Simulation summary

Formula & System & Functional & Remark & C_Q(⁷¹Ga) [MHz] & Quadrupolar asymmetry parameter η$_Q$ \\
\hline
InGaZnO$_4$ in a low-density amorphous state at 5.24 g/cm³ & Ga atom (bonded to 4 O; 3.98 Å from the defect) at interstitial H (charge -1; as H on metal; nearest metals In at 1.8 Å, Zn at 2.0 Å, Zn at 2.4 Å, Zn at 2.5 Å and In at 3.2 Å) & r²SCAN & such values missed their lab check; a learned potential made the glass; usually not the lowest form at this charge & -21.5 & 0.59 \\